r²SCAN predicts that Sr2Pt4Ge3As [P-4m2, tetragonal] has an electrons per atom (filled shells, Pt 5d) of 9.0, a band centre from the Fermi level (filled shells, Pt 5d) of -3.75 eV, an electrons per atom (filled shells, Ge 4s) of 1.6, a band centre from the Fermi level (filled shells, Ge 4s) of -9.03 eV, an electrons per atom (filled shells, Ge 4p) of 3.0 and a band centre from the Fermi level (filled shells, Ge 4p) of -3.75 eV.
r2SCAN+rVV10 predicts that C14H12Cl2OS [P1, triclinic] has an electrons per atom (filled shells, C 2p) of 2.8, a band centre from the valence band top (filled shells, C 2p) of -4.49 eV, an electrons per atom (filled shells, H 1s) of 0.7, a band centre from the valence band top (filled shells, H 1s) of -5.45 eV, an electrons per atom (filled shells, O 2p) of 4.8 and a band centre from the valence band top (filled shells, O 2p) of -2.77 eV.
r²SCAN predicts that BaCu2GaAl2 intermetallic [Cmcm, orthorhombic] has an electrons per atom (filled shells, Ba 5p) of 5.9, a band centre from the Fermi level (filled shells, Ba 5p) of -13.88 eV, an electrons per atom (filled shells, Cu 3d) of 9.7, a band centre from the Fermi level (filled shells, Cu 3d) of -3.66 eV, an electrons per atom (filled shells, Ga 4s) of 1.2 and a band centre from the Fermi level (filled shells, Ga 4s) of -6.89 eV.
r²SCAN predicts that Ag5O2(PO4)2 [P-1, triclinic] has an electrons per atom (filled shells, Ag 4d) of 9.4, a band centre from the valence band top (filled shells, Ag 4d) of -3.33 eV, an electrons per atom (filled shells, P 3p) of 1.1, a band centre from the valence band top (filled shells, P 3p) of -6.16 eV, an electrons per atom (filled shells, O 2p) of 5.0 and a band centre from the valence band top (filled shells, O 2p) of -3.99 eV.
r²SCAN predicts that Tc2O3F3 [R-3, rhombohedral] has an electrons per atom (filled shells, Tc 4d) of 4.7, a band centre from the Fermi level (filled shells, Tc 4d) of -4.30 eV, an electrons per atom (filled shells, O 2p) of 4.7, a band centre from the Fermi level (filled shells, O 2p) of -5.13 eV, an electrons per atom (filled shells, F 2p) of 5.6 and a band centre from the Fermi level (filled shells, F 2p) of -5.60 eV.
r2SCAN+rVV10 gives the rubidium lead antimonide RbPbSb [P6_3mc, hexagonal] an electrons per atom (filled shells, Sb 5s) of 1.7, a band centre from the valence band top (filled shells, Sb 5s) of -8.78 eV, an electrons per atom (filled shells, Sb 5p) of 3.7 and a band centre from the valence band top (filled shells, Sb 5p) of -1.95 eV.
r²SCAN gives the thallium manganese chromium sulfide Tl3Mn2CrS6 [C2/m, monoclinic] an electrons per atom (filled shells, Tl 6s) of 1.8, a band centre from the Fermi level (filled shells, Tl 6s) of -5.19 eV, an electrons per atom (filled shells, Tl 6p) of 1.1, an electrons per atom (filled shells, Mn 3d) of 5.2, a band centre from the Fermi level (filled shells, Mn 3d) of -3.54 eV and an electrons per atom (filled shells, Cr 3d) of 4.7.
r2SCAN+rVV10 gives Ba6NiPd2 intermetallic [C2/m, monoclinic] an electrons per atom (filled shells, Ba 5p) of 6.0, a band centre from the Fermi level (filled shells, Ba 5p) of -14.23 eV, an electrons per atom (filled shells, Ni 3d) of 9.2, a band centre from the Fermi level (filled shells, Ni 3d) of -1.39 eV, an electrons per atom (filled shells, Pd 4d) of 9.7 and a band centre from the Fermi level (filled shells, Pd 4d) of -3.01 eV.
r2SCAN+rVV10 gives C4H14F2N2O10P2U2 [P-1, triclinic] an electrons per atom (filled shells, O 2p) of 4.7, a band centre from the valence band top (filled shells, O 2p) of -2.23 eV, an electrons per atom (filled shells, F 2p) of 5.5 and a band centre from the valence band top (filled shells, F 2p) of -3.16 eV.
r²SCAN gives RuCu2Zn8 intermetallic [C2/m, monoclinic] an electrons per atom (filled shells, Ru 4d) of 8.1, a band centre from the Fermi level (filled shells, Ru 4d) of -2.20 eV, an electrons per atom (filled shells, Cu 3d) of 9.8, a band centre from the Fermi level (filled shells, Cu 3d) of -3.53 eV, an electrons per atom (filled shells, Zn 3d) of 10 and a band centre from the Fermi level (filled shells, Zn 3d) of -7.82 eV.
r²SCAN predicts that Th3In5 intermetallic [Cmcm, orthorhombic] has an electrons per atom (filled shells, In 5p) of 2.0 and a band centre from the Fermi level (filled shells, In 5p) of -2.36 eV.
r²SCAN gives MgPtIn5 [P4/mmm] an electrons per atom (filled shells, Pt 5d) of 9.0, a band centre from the Fermi level (filled shells, Pt 5d) of -3.71 eV, an electrons per atom (filled shells, In 5s) of 1.2, a band centre from the Fermi level (filled shells, In 5s) of -5.50 eV, an electrons per atom (filled shells, In 5p) of 2.1 and a band centre from the Fermi level (filled shells, In 5p) of -3.71 eV.
r²SCAN predicts that Rb2ZrTe3O12 [R-3m, rhombohedral] has an electrons per atom (filled shells, Rb 4p) of 6.0, a band centre from the valence band top (filled shells, Rb 4p) of -8.56 eV, an electrons per atom (filled shells, Zr 4d) of 1.8, a band centre from the valence band top (filled shells, Zr 4d) of -3.04 eV, an electrons per atom (filled shells, Te 5s) of 0.6 and a band centre from the valence band top (filled shells, Te 5s) of -9.65 eV.
r2SCAN+rVV10 gives the barium phosphide BaP3 [C2/m, monoclinic] an electrons per atom (filled shells, Ba 5p) of 6.0, a band centre from the valence band top (filled shells, Ba 5p) of -13.09 eV, an electrons per atom (filled shells, P 3p) of 3.8 and a band centre from the valence band top (filled shells, P 3p) of -3.25 eV.
r²SCAN gives ScZrRuRh intermetallic [F-43m, cubic] an electrons per atom (filled shells, Rh 4d) of 8.3 and a band centre from the Fermi level (filled shells, Rh 4d) of -3.25 eV.
r²SCAN gives YPdPt4 intermetallic [P-6m2, hexagonal] an electrons per atom (filled shells, Y 4d) of 1.8, a band centre from the Fermi level (filled shells, Y 4d) of -3.21 eV, an electrons per atom (filled shells, Pd 4d) of 9.3, a band centre from the Fermi level (filled shells, Pd 4d) of -3.07 eV, an electrons per atom (filled shells, Pt 5d) of 8.9 and a band centre from the Fermi level (filled shells, Pt 5d) of -3.48 eV.